- Mg2InSbN4 [No. 31], temperature: 300, mass of: Mg, mass: 118.0: Boltzmann equation in r2SCAN, with Mg's mass set to 118 κl,avg (300 K, BTE, r2SCAN, mass of one element modified) 46.72 W/(m·K), r2SCAN Boltzmann-transport lattice thermal conductivity κl along the best-conducting direction at 300 K after mass substitution on one element 50.62 W/(m·K), κ_lat along the lowest-conductivity axis (T = 300 K, BTE, r²SCAN, mass of one atomic species changed) 41.44 W/(m·K), ratio of maximum to minimum directional lattice thermal conductivity at 300 K from the Boltzmann transport equation with r2SCAN and an altered atomic mass for one element 1.22, direction-averaged κL at 300 K without isotope scattering (r2SCAN phonon BTE, modified atomic mass for one element) 56.09 W/(m·K), average phonon linewidth-to-frequency ratio at 300 K from the r2SCAN Boltzmann transport equation with the mass of one element modified 0.32 %